{"compound": "Al(CH3)2Cl on the CH3O-modified Al3Ta(110) slab (aluminum termination, initial CH3O surface density 8.6 per nm²)", "system": "A = 1.4 nm²", "method": "rev-vdW-DF2", "remark": "an adsorbed state may be short-lived; the layer has a lower arrangement that the search missed", "largest Al-C bond length inside the adsorbate [Å]": 1.96, "Al–Cl bond length in the adsorbate [Å]": 2.15}